1. Si at the Σ5 (310)[001] symmetric tilt grain boundary in bcc W, interstitial, 6.3 solute atoms per nm²: PBEsol + spin-orbit coupling + Landauer transport (remark: the same calculation in r2SCAN missed its lab check on pure metals' clean boundaries; the solute changed the boundary's structure; may not be converged) increase in resistance-area product over the clean boundary 0.41 fΩ m², RA 1.65 fΩ m², mean electron reflectivity 57.0 %, specific Landauer conductance (per unit area) 0.3464 ×10¹⁵ S/m²